Computed values

Calculations on Pd7Al in Fm-3m with DFT-LDA yield a density of electronic states g(E) within roughly 0.2 eV on either side of the Fermi level of 1.362 states/eV per atom.
Calculations on InGa2Zn in R-3m (on the lattice of InGa2Al) with DFT (PBEsol) yield a density of electronic states g(E) within roughly 0.2 eV on either side of the Fermi level of 0.401 states/eV per atom, a Fermi velocity averaged over the Fermi surface of 12.92 10⁵ m/s, a Drude plasma energy ħω_p averaged over directions of 10.79 eV, an in-plane Drude plasma frequency of 10.80 eV, a Drude plasma energy ħω_p along the c axis of 10.79 eV and a product of resistivity and electron mean free path, averaged over directions of 6.402 10⁻¹⁶ Ω m².
Calculations on Ba2Cd3AgGe4 in C222 with r2SCAN meta-GGA (remark: doubtful) yield a density of electronic states g(E) within roughly 0.2 eV on either side of the Fermi level of 0.187 states/eV per atom.
Calculations on Mg2B in P-3m1 with r2SCAN meta-GGA yield a density of electronic states g(E) within roughly 0.2 eV on either side of the Fermi level of 0.264 states/eV per atom, a G_VRH of 44.37 GPa, an E_Hill of 109.3 GPa, a c11 of 188.9 GPa, a c12 of 35.13 GPa and a c13 of 20.12 GPa.
Calculations on VNb2C2 in R-3m with HSE03 yield a density of electronic states g(E) within roughly 0.2 eV on either side of the Fermi level of 0.340 states/eV per atom.
Calculations on Sr2N2Cl in C2/c (-1% biaxial strain in the (001) plane) with r2SCAN+rVV10 yield a density of electronic states g(E) within roughly 0.2 eV on either side of the Fermi level of 0.417 states/eV per atom, an energy relative to the unstrained structure of 1.240 meV/atom and a mean in-plane normal stress in the tension-positive convention of -1.009 GPa.
With optPBE-vdW, we obtain for Zn2Sn2AsBiSb2 in C2 a density of electronic states g(E) within roughly 0.2 eV on either side of the Fermi level of 0.051 states/eV per atom.
With HSE06 hybrid DFT, we obtain for Zr2GaN in R-3m a density of electronic states g(E) within roughly 0.2 eV on either side of the Fermi level of 0.309 states/eV per atom and a Fermi velocity averaged over the Fermi surface of 5.524 10⁵ m/s.
Calculations on Ti6PdSb2 in P-62m with HSE06 hybrid DFT yield a density of electronic states g(E) within roughly 0.2 eV on either side of the Fermi level of 0.543 states/eV per atom.
Calculations on TaW5 in P-3m1 with SG4 yield a density of electronic states g(E) within roughly 0.2 eV on either side of the Fermi level of 0.347 states/eV per atom.
With DFT (PBEsol), we obtain for Sn4Se5 in I4/m (on the lattice of Sn4S5) a density of electronic states g(E) within roughly 0.2 eV on either side of the Fermi level of 0.430 states/eV per atom.
With LDA+SOC, we obtain for Lu4Au3Li in P4/mmm a density of electronic states g(E) within roughly 0.2 eV on either side of the Fermi level of 0.522 states/eV per atom.
Calculations on TaPt3Zn2 in P4/mmm with r2SCAN-L yield a density of electronic states g(E) within roughly 0.2 eV on either side of the Fermi level of 0.376 states/eV per atom.
With MS2, we obtain for Sr2AgAl in P4/mmm (remark: doubtful) a density of electronic states g(E) within roughly 0.2 eV on either side of the Fermi level of 0.748 states/eV per atom.
With BEEF-vdW, we obtain for Y2CuZnSb2O2 in P-4m2 a density of electronic states g(E) within roughly 0.2 eV on either side of the Fermi level of 0.164 states/eV per atom.
With r2SCAN+SOC, we obtain for Ta2NbB4 in Immm (in the Ta2VB4 lattice) a density of electronic states g(E) within roughly 0.2 eV on either side of the Fermi level of 0.247 states/eV per atom.
Calculations on eta-Hf3N2 with LDA (VWN) yield a density of electronic states g(E) within roughly 0.2 eV on either side of the Fermi level of 0.331 states/eV per atom.
Calculations on ZrGaAl2 in I4/mmm with HSE06 hybrid DFT yield a density of electronic states g(E) within roughly 0.2 eV on either side of the Fermi level of 0.257 states/eV per atom and a Fermi velocity averaged over the Fermi surface of 8.062 10⁵ m/s.
Calculations on MgGa in Cmcm with DFT (PBEsol) yield a density of electronic states g(E) within roughly 0.2 eV on either side of the Fermi level of 0.334 states/eV per atom, a Fermi velocity averaged over the Fermi surface of 10.00 10⁵ m/s, a Drude plasma energy ħω_p averaged over directions of 8.047 eV and a product of resistivity and electron mean free path, averaged over directions of 9.321 10⁻¹⁶ Ω m².
With WC, we obtain for ZnSn5 in Cmmm a density of electronic states g(E) within roughly 0.2 eV on either side of the Fermi level of 0.522 states/eV per atom.
With HSE06 hybrid DFT, we obtain for Sc6SiGeC2 in Fm-3m (+1.6% (001) biaxial strain) a density of electronic states g(E) within roughly 0.2 eV on either side of the Fermi level of 0.401 states/eV per atom, an energy relative to the unstrained structure of 7.872 meV/atom and a mean in-plane normal stress in the tension-positive convention of 4.379 GPa.
With AM05, we obtain for Sn2Ge4SiC in Fmm2 (ε_[001] = +1.6%, uniaxial) a density of electronic states g(E) within roughly 0.2 eV on either side of the Fermi level of 0.055 states/eV per atom, an energy relative to the unstrained structure of 1.551 meV/atom and a stress along the uniaxial loading direction (positive for tension) of 1.433 GPa.
Calculations on TaPt in P4/nmm (-3% (100) biaxial strain) with r2SCAN+D3(BJ) yield a density of electronic states g(E) within roughly 0.2 eV on either side of the Fermi level of 0.473 states/eV per atom, a Fermi velocity averaged over the Fermi surface of 5.577 10⁵ m/s, an energy relative to the unstrained structure of 24.06 meV/atom and a mean in-plane normal stress in the tension-positive convention of -7.620 GPa.
With rev-vdW-DF2, we obtain for Mo4Pt3Ir in Cmm2 a density of electronic states g(E) within roughly 0.2 eV on either side of the Fermi level of 0.587 states/eV per atom.